Calculated properties

crystal  space group  method  transverse speed of sound in a polycrystal [km/s]  elastic Debye temperature [K]
Ta₂HfMgO₈  P2  PBEsol  3.001  442.6
GaInCdTe₄  P222  PBEsol+D3(BJ)  1.709  180.3
SnZnAg₂Te₄  Ama2  SevenNet-0 (machine-learned potential)  1.066  111.5
In₂CdSe₂Te₂  C2  PBEsol+D3(BJ)  1.651  176.7